Calculated properties

RbAuI₄O₁₂ in C2, #5, Mo_I (site 1 of 2), 1 of 8 replaced
functional: GGA-PBEsol
substitution energy: -4.70 eV

ordered SnSe₁.₅Te₀.₅ in Pm, #6, Sb_Sn (next to 5 Se and 1 Te), 1 of 8 replaced
functional: HSE06+D3(BJ)
remark: doubtful: it includes the strain energy of another functional's geometry
substitution energy: 0.86 eV

Heusler MnFe2Al in Fm-3m, Ni substituting for Mn, 1 in 8
functional: SevenNet-l3i5 (machine-learned potential)
remark: not the ground state
substitution energy: 0.48 eV

Ni₃Sn₂ in C2/m, #12, Al_Sn (6-fold site), 1 of 12 replaced
functional: HSE
substitution energy: -0.52 eV

Pt₂CuAl in Pmmm, #47, Zn_Cu, 1 of 8 replaced
functional: GGA-PBEsol
remark: doubtful
substitution energy: -0.56 eV

Ta₂V₂GeSi in P4mm, #99, Sb_Ge, 1 of 4 replaced
functional: SOGGA
remark: doubtful: it includes the strain energy of another functional's geometry
substitution energy: 1.76 eV

orthorhombic platinum silicide, Re_Pt, 1 of 16 replaced
functional: HSE
substitution energy: 0.65 eV

tetragonal perovskite strontium hafnate, H_O (6-fold site), 1 of 18 replaced
functional: HSE
remark: doubtful: it includes the strain energy of another functional's geometry
substitution energy: 6.72 eV

HfTiSe2Te2 in P3m1, Sb substituting for Te (site 1 of 4), 1 in 12
functional: r²SCAN+D3(BJ)
substitution energy: 1.39 eV

LiBa2RuO6 in Fm-3m, Ca substituting for Ba, 1 in 8
functional: BLYP
remark: doubtful: it includes the strain energy of another functional's geometry
substitution energy: 0.69 eV

Y₄CS₃ in I4/mmm, #139, Cl_S (site 1 of 2), 1 of 12 replaced
functional: PET-OMAD-S (machine-learned potential)
substitution energy: 1.00 eV

TiNiCuZn in F-43m, Pt substituting for Cu, 1 in 8
functional: HSE
substitution energy: -1.93 eV